According to DFT-PBEsol, the band of the Si-O stretch of OH bonded to Si (mixed with the motion of the slab's own bonds; one mode per cell) at the reacting site before the step O-HfCl3* + H2O → O-HfCl2(OH)* + HCl (earlier: HfCl4 binds at O-H and loses Cl as HCl) on (101)-oriented alpha-cristobalite SiO2 with 4.9 Q3 Si-OH surface sites per nm² (1.6 nm² supercell) (remark: not checked against measurements; rough, from few k-points) has an infrared intensity (per cell, summed over both in-plane directions) of 26 km/mol. At the r²SCAN+rVV10 level, the band of the symmetric Si-Cl stretch of Cl bonded to Si (mixed with the Si-Si stretch of SiH bonded to two Cl and Si; one mode per cell) at the reacting site after the step SiHCl3(g) → SiHCl2* + Cl* (at two bonded surface atoms (bare Si and bare Si)) on otherwise hydrogen-terminated Si(110) surface (1.3 nm² supercell) (remark: not checked against measurements; this method's intensities are noisy on Si and Ge, and weak ones by twofold or more; the product may have lower forms) shows an infrared intensity (per cell, field normal to the surface) of 35 km/mol.